PbTiGe2O7 (C2, #5); HSE06; average distance from the Pb site to its 4 nearest neighbors 2.411 Å
ordered Sn2.5Ge0.5Pb2 (Cm, #8); r2SCAN; average distance from the Pb site to its 4 nearest neighbors 2.883 Å
Ag2PbS3 (Cc, #9); r2SCAN; average distance from the Pb site to its 4 nearest neighbors 2.572 Å
Mg2Pb5S5Se2 (Cm, #8); r2SCAN; average distance from the Pb site to its 4 nearest neighbors 2.947 Å
Cu2HgPbSe2Te2 (C2, #5); r2SCAN; average distance from the Pb site to its 4 nearest neighbors 2.834 Å
BaAg2PbSSe3 (Cm, #8); r2SCAN; average distance from the Pb site to its 4 nearest neighbors 2.831 Å